Compound  Symmetry  System  Theory  Remark  Result
wurtzite GaN  P63mc  Al on Ga's site next to a vacancy of Ga, net spin 1 μB at charge -2 and 0 μB at charge -3  HISS  such values missed their lab check  emission width at 0 K (electron capture at charge -2) 0.46 eV; emission width at 0 K (hole capture at charge -3) 0.44 eV
elementary step cyclo[C(O)CCHCHCHCH]* → cyclo[CCCHCHCHCH]* + O* on the Ir(100) surface  -  -  optB88-vdW//rev-vdW-DF2  not checked against measurements  reaction energy (each species adsorbed separately) -0.54 eV
beta-Ga$_2$O$_3$  C2/m  Li$_{\mathrm{Ga}}$-Sn$_{\mathrm{Ga}}$ pair, charge +1, spin 1, on the Ga site with 4 O at a mean 1.84 Å and the Ga site with 6 O at a mean 2.00 Å, about Cs symmetry, nucleus: Ga with 4 O at 1.81 to 1.89 Å, 1.89 Å from the atom with the most spin, mean of 2 alike  r2SCAN on HSE06 geometries  the sign means little, as η is near 1  quadrupole coupling eQVzz/h of ⁶⁹Ga 20.6 MHz
amorphous In-Ga oxide (In:Ga = 1:5)  -  O atom (neighbours Ga at 1.82 Å (which has 4 O), Ga at 1.86 Å (5 O), Ga at 2.10 Å (5 O); 2.21 Å from the defect) at an O vacancy (charge +2; the missing O was bonded to 3 Ga; nearest metals Ga at 2.0 Å, Ga at 2.0 Å, Ga at 2.3 Å, Ga at 2.8 Å and Ga at 3.0 Å), 1 eV broadening, energy scale calibrated to ZnO's measured peak  r2SCAN with half a core hole  not checked against measurements; a learned potential made the glass  peak cross-section of the O K-edge absorption (1st of 4 peaks) 0.98 Mb; peak cross-section of the O K-edge absorption (2nd of 4 peaks) 1.12 Mb; peak cross-section of the O K-edge absorption (3rd of 4 peaks) 0.72 Mb; peak cross-section of the O K-edge absorption (4th of 4 peaks) 0.60 Mb
gas-phase oxidative addition Mo(EtCp)2 + CH4 → MoH(EtCp)2(CH3)  -  -  PBE0-D3(BJ)//ωB97X-D3(BJ)  the same calculation in ωB97M-V missed its lab check on transition metals' reaction enthalpies  reaction enthalpy at 298 K -13.0 kJ/mol
monoclinic HfO$_2$  P2$_1$/c  Ca$_{\mathrm{Hf}}$-S$_{\mathrm{O}}$ pair, charge +2, at a 3-fold site of O, C1 symmetry, atom: the defect's S, with 2 O, 4 Hf and 1 Ca as neighbours  r²SCAN  -  single-atom (Einstein) wavenumber (stiffest axis, with all other atoms held) 543 cm-1; single-atom (Einstein) wavenumber (middle axis, with all other atoms held) 477 cm-1; single-atom (Einstein) wavenumber (softest axis, with all other atoms held) 400 cm-1
ScAl7N8  Cm  interstitial P, an ordered alloy, in the growth that favours it most, with chemical potentials relative to the elements of -0.12 eV for P  r2SCAN with HSE06 band edges  a lower state may be missing; the host itself is unstable; the chemical potentials are unsure; not checked against measurements  formation energy with Fermi level at valence band top (charge +1) 3.56 eV; formation energy with Fermi level in mid gap 5.91 eV
encounter complex in the gas-phase protolytic reaction of Ga(C$_2$H$_5$)$_2$Cl with HCl yielding Ga(C$_2$H$_5$)Cl$_2$ and C$_2$H$_6$  -  in the singlet electronic state  ωB97X-D3(BJ)  -  Ga-C distance (bond that the reaction breaks) 1.96 Å; Ga-C Mayer bond order (bond that the reaction breaks) 1.04; H-Cl distance (bond that the reaction breaks) 1.29 Å; H-Cl Mayer bond order (bond that the reaction breaks) 0.92; Ga-Cl distance (bond that the reaction forms) 2.79 Å; Ga-Cl Mayer bond order (bond that the reaction forms) 0.22
intermediate of the gas-phase reaction MoO2Br2 + Si(OH)3(Si(OH)3) → MoO2(Si(OH)3)Br + SiBr(OH)3  -  singlet, whose only reacting bonds are the old Si-Si and the new Si-Br, off the path; second reactant: a molecular model of an oxygen vacancy, which is an Si-Si bond; surface modeled: silica  PW6B95-D3(BJ)//ωB97X-D3(BJ)  not checked against measurements  enthalpy at 298 K relative to the separated reactants -31.1 kJ/mol
pristine Co(0001)  -  C atom (in CO; bonded to O, and to Co of the surface; one of 2 alike) of the adsorbed product of the step Co(C5H5)(CO)* → Co(C5H5)* + CO* (earlier: CoCp(CO)2 dissociates at its bond to CO), coverage = 1.19/nm2  r2SCAN+rVV10  the product may have lower forms  bond length C-O 1.15 Å; bond length C-Co (to the surface) 1.73 Å; height above the adsorbate-free surface's top heavy atom 1.9 Å
SiH$_3$SiHSiH$_3$ adsorbate on a Sc/Si-terminated ScSi(010) slab (bulk axes c < a < b)  -  -  RPBE//rev-vdW-DF2  the same calculation in rev-vdW-DF2 missed its lab check  formation energy (against SiH4(g) and H2(g)) -0.79 eV
amorphous In-Ga-Zn oxide (In:Ga:Zn = 10:1:1)  -  O atom (neighbours Ga at 1.88 Å (which has 4 O), In at 2.05 Å (5 O), In at 2.14 Å (3 O); 2.66 Å from the defect) at an O vacancy with one H 2.3 Å away (charge -1; as H on metal; the missing O was bonded to 3 In; the metals nearest to the vacant site are In at 1.5 Å, In at 1.9 Å, In at 2.3 Å, In at 3.1 Å and In at 3.5 Å)  r²SCAN  such values missed their lab check; a learned potential made the glass; it may ionize in a larger cell; metals trap two of the electrons, and in HSE06 such forms are almost never as stable as charge +1  quadrupole coupling C_Q of ¹⁷O 6.16 MHz; field-gradient asymmetry η 0.33
monoclinic HfO$_2$(010) film contacted on both sides by W(110)  -  W atom (bonded to 1 O at 2.31 Å and 8 W at 2.67 to 3.33 Å; 2.7 Å from the defect's centre; 0.3 Å outside the electrode's outer plane) at Si on Hf's site (2.8 Å into the monoclinic HfO2(010) from the electrode's outer plane) in a stack  LAK ΔSCF on r2SCAN geometries  atoms' shifts narrowly missed their lab check; one small model of the interface; includes a wider rearrangement of the stack; atoms move off their sites  core-level W 4f binding-energy shift (relative to the same atom without the defect) 0.30 eV
bare, unpassivated NiSi(010) (space group No. 62, Pnma setting, b shortest)  -  surface Si atom (bonded to 4 Ni and Si, and to Ru of the adsorbate; 0.2 Å above the adsorbate-free surface's top heavy atom; one of 2 alike) beside intact adsorbed Ru(EtCp)2, coverage = 0.44/nm2  r2SCAN on r2SCAN+rVV10 geometries  the thin slab distorts; the surface is metastable, as it has a lower form; partly dissociated, with a bond stretched by over 18%  Bader charge of Si (ground state) 0.40 e; Bader charge of Si (with the core hole, counting its charge) -0.40 e
Si$_3$N$_4$ with an overlayer of SiO$_2$  -  O vacancy (charge -2; 0.4 Å into the amorphous SiO2 from the interface; nearest its centre are Si at 1.3 Å, Si at 1.4 Å and O at 2.2 Å) in a stack  PBEsol on HSE06 geometries  atoms' shifts narrowly missed their lab check; one small model of the interface; the carrier is trapped on other atoms nearby  initial-state N 1s binding-energy shift caused by the defect (one atom 3.6 Å from the defect's centre) -1.04 eV; initial-state Si 2p binding-energy shift caused by the defect (one atom 3.7 Å from the defect's centre, the lower in value of 2 sorts there) -1.32 eV; initial-state Si 2p binding-energy shift caused by the defect (one atom 3.7 Å from the defect's centre, the higher in value of 2 sorts there) -0.95 eV; initial-state Si 2p binding-energy shift caused by the defect (one atom 3.8 Å from the defect's centre) -0.75 eV; initial-state O 1s binding-energy shift caused by the defect (one atom 3.8 Å from the defect's centre) -0.75 eV
Si-terminated HfSi(210) slab with HfF$_4$ adsorbed (bulk axes b < c < a)  -  -  optB88-vdW//rev-vdW-DF2  the same calculation in rev-vdW-DF2 missed its lab check on binding energies  harmonic free energy of adsorption at 10 Pa (200 °C) -1.00 eV; harmonic free energy of adsorption at 10 Pa (300 °C) -0.73 eV; harmonic free energy of adsorption at 10 Pa (400 °C) -0.46 eV